compound & symmetry & case & method & remark & result \\
\hline
W2Ta & Fmmm & (100) surface plane, 8.0 Å slab & GGA-PBEsol & doubtful: the cells may differ in a second way, such as a distortion that only some of them made, so their differences needn't come from the stated change & average nearest-neighbor distance ⟨dNN⟩ 2.589 Å; z_max − z_min of the slab's atomic positions 6.271 Å; shortest interatomic distance 2.473 Å \\
Ga2S2Te & I41md & (100) surface plane, 10.8 Å slab & r2SCAN+rVV10 & doubtful: the cell's symmetry or starting geometry may have kept it from a lower structure & work function Φ 5.65 eV \\